The (100) surface of MoNi5 in Cmmm (7.1 Å film) was studied in vdW-DF-C09 (remark: doubtful: it includes the strain energy of another functional's geometry), where its surface energy σ equals 3.3 J m-2. Within PBEsol, the (100) surface plane of PbClI in P4/nmm (11.8 Å film) is found to have a surface energy σ of 0.1 J m-2. The (100) surface of LaCoSb2 in P4/nmm (10.9 Å film) was studied in HISS (remark: doubtful: it includes the strain energy of another functional's geometry), where its surface energy σ equals 0.9 J m-2. Within PET-OMAD-S (machine-learned potential), the (11-20) surface of MgCN2 in P63/mmc (6.5 Å film) is found to have a surface energy σ of 0.7 J m-2. The (11-20) surface of KHS in R3m (4.9 Å film) was studied in r2SCAN+rVV10 (remark: doubtful: it includes the strain energy of another functional's geometry), where its surface energy σ equals 0.3 J m-2. Within HSE06, the (100) surface plane of HfTi2Ge2 in P4/mbm (10.4 Å film) (remark: doubtful: it includes the strain energy of another functional's geometry) is found to have a surface energy σ of 2.3 J m-2. Within Stillinger-Weber (force field), the (010) surface of HgZn3Te4 in Cm (10.9 Å film) is found to have a surface energy σ of 0.6 J m-2. The (100) surface plane of Ba2Sr3Pd in Immm (11.0 Å film) was studied in HSE06 (remark: doubtful: it includes the strain energy of another functional's geometry), where its surface energy σ equals 0.4 J m-2. The (001) surface plane of ZrNiGe in P4/nmm (12.8 Å film) was studied in r2SCAN+rVV10, where its surface energy σ equals 1.8 J m-2. Within SOGGA, the (001) surface plane of CoCr2Se4 in C2/m (16.3 Å film) (remark: doubtful: it includes the strain energy of another functional's geometry) is found to have a surface energy σ of 1.3 J m-2. The (001) surface plane of NiZnAs in P4/nmm (11.0 Å film) was studied in LDA (remark: doubtful: it includes the strain energy of another functional's geometry), where its surface energy σ equals 1.1 J m-2. The (110) surface plane of WPt3Cu2 in P4/mmm (3.9 Å film) was studied in MS-PBEl (remark: doubtful: it includes the strain energy of another functional's geometry), where its surface energy σ equals 2.3 J m-2. Within EAM (force field), the (100) surface plane of AuCu5 in Cmmm (11.0 Å film) is found to have a surface energy σ of 1.5 J m-2. The (100) surface plane of MoPtNi2 in I4/mmm (7.5 Å film) was studied in PET-OMat-S (machine-learned potential), where its surface energy σ equals 2.4 J m-2. The (10-10) surface plane of Y2RuIn3 in P6_3/mmc (5.0 Å film) was studied in PBEsol, where its surface energy σ equals 1.1 J m-2. Within MEAM (force field), the (100) surface plane of Y3Pd2 in P4/mbm (15.4 Å film) is found to have a surface energy σ of 2.5 J m-2.